Computed values

Formula	Space group	Theory	Lowest zone-center optical phonon frequency (negative if imaginary) [1/cm]	Average ε∞	Zero-frequency electronic refractive index (directional average)
Na2CdCl4	Cmmm	r2SCAN+D3(BJ)	65.79	2.670	1.634
ScCu2GaO4	P-3m1	DFT (PBEsol)	51.03	6.141	2.478